- rutile NbO₂: DFT-r2SCAN calculated energy band gap 0.00 eV [measured: NbO2 (I41/a): band gap = 0.88 eV]
- TlKO₂ (space group No. 227): PBEsol+D3 calculated energy band gap 0.00 eV